First-principles data

Formula	System	Functional	Remark	⁹¹Zr principal hyperfine coupling constant of smallest magnitude [MHz]	⁹¹Zr hyperfine interaction tensor eigenvalue of second-largest magnitude [MHz]	⁹¹Zr hyperfine interaction tensor eigenvalue of greatest magnitude [MHz]
baddeleyite (ZrO2)	(Cl_O + Mg_Zr) complex, charge -2, spin 1/2, on the O site with 3 Zr at a mean 2.09 Å, about C1 symmetry, nucleus: Zr with 6 O at 2.12 to 2.29 Å and 1 Cl at 2.48 Å, with the most spin	DFT-HSE06	hardly checked against measurements for such a metal; much of the isotropic part may be the PAW potential's error; the isotropic part is numerically unsure by about 3 MHz; the orbital term is left out, and may be large; the isotropic part lacks core polarization	32.0	57.3	73.5